Q: What does r²SCAN+rVV10 give for a surface Si atom (bonded to Cl and 2 Si, and to C of the adsorbate; 1.8 Å below the adsorbate-free surface's top heavy atom) beside reacted MeCHO (inserted into a surface Si-Si bond) on Si(100)-(2×1), with one Cl on each dimer atom (coverage 0.85 per nm²) (remark: other products may be lower)?
A: The silicon–chlorine bond length is 2.05 Å, the d_min(Si–Si) is 2.33 Å, the length of the longest silicon–silicon bond is 2.37 Å and the bond length between surface Si and adsorbate C is 1.89 Å.